First-principles data

formula	system	method	result
reactant-side complex on the gas-phase pathway from Si(CH₃)₃(OCH₃) + cyclo[OSiH₂OSiH₂] to Si(CH₃)₃(OSiH₂OSiH₂OCH₃)	singlet; second reactant: a molecular model of a siloxane ring of two Si; surface modeled: silica	ωB97X-D3(BJ)	Si–O separation for the bond that undergoes scission in the reaction 1.70 Å; Si–O distance for the shorter bond formed in the reaction 2.28 Å; Mayer bond order of the shorter Si-O bond formed in the reaction 0.24; r(Si–O) for the longer of the bonds formed in the reaction 3.22 Å; Mayer BO of the longer Si-O bond created by the reaction 0.00
first transition state in the aqueous cleavage of the Si-O bond of Si(NHSiH3)2(OH)-OSiH3 (a cluster model of silicon oxynitride) by OH⁻	3 further explicit waters, etchant at 1 mol/L, associative path; at this point: Si-O forms	B3LYP-D4/C-PCM	length of the Si–O bond to the leaving group 1.663 Å; magnitude of the imaginary wavenumber 139 cm-1; interatomic distance r(Si-O) for the developing bond 2.632 Å; ∠(incoming group···central atom–leaving group) 176 °